Computed values

| Crystal | Symmetry | Theory | Result |
|---|---|---|---|
| C28H32N2Si2 | P-1 | r2SCAN + spin-orbit coupling | SOC-induced valence-band spin splitting 0.00 meV; k-linear spin-splitting coefficient of the valence band 0.00 eV Å; SOC-induced conduction-band spin splitting 0.00 meV; conduction band spin splitting parameter αc 0.00 eV Å |
| Co5(TeO3)4Br2 | C2/c | r2SCAN+U+rVV10 | ΔHf -1.18 eV per atom |